## Hf2N [P-3m1], (10-10) surface, 8.3 Å film
r2SCAN+SOC results
remark: doubtful: it includes the strain energy of another functional's geometry
surface energy per unit area: 2.80 J m-2

## Pd6Ga8Al [R-3], (0001) face, 10.3 Å thick
DFT (PBEsol) results
surface energy per unit area: 1.30 J m-2

## TlCoBiCl6 [P312], (11-20) face, 10.0 Å thick
HSE06 hybrid DFT results
surface energy per unit area: 0.12 J m-2

## Ba3Sr3Mg2 [Immm], (100) face, 8.9 Å thick
HISS results
remark: doubtful: it includes the strain energy of another functional's geometry
surface energy per unit area: 0.35 J m-2

## SrZn2Sn2 [P21/m], (100) face, 14.0 Å thick
HSEsol results
remark: doubtful: it includes the strain energy of another functional's geometry
surface energy per unit area: 0.69 J m-2

## Hf2TiN [Immm], (010) surface, 6.1 Å film
MS0 results
remark: doubtful: it includes the strain energy of another functional's geometry
surface energy per unit area: 1.98 J m-2

## Ta3Cu2Al3 [P3m1], (11-20) face, 8.7 Å thick
PET-OMAD-S (machine-learned potential) results
surface energy per unit area: 1.71 J m-2

## Pt4Pd3 [Immm], (010) face, 5.9 Å thick
HISS results
remark: doubtful: it includes the strain energy of another functional's geometry
surface energy per unit area: 1.86 J m-2